gaseous SiMe2⁺, doublet, cation of: dimethylsilicon | ωB97X-D3(BJ) | Hirshfeld charge on the Si atom 0.72 e | Hirshfeld charge on each methyl ligand 0.14 e | Hirshfeld spin population on the Si atom 0.73 | Hirshfeld spin population on each methyl ligand 0.14